Calculated properties

[PET-MAD-S 1.6 (machine-learned potential)] Hg3S2Se (space group Cmc21, orthorhombic): B0 = 51 GPa
[DFT (PBEsol)] MnPdNiGa (space group I-4m2): B0 = 175 GPa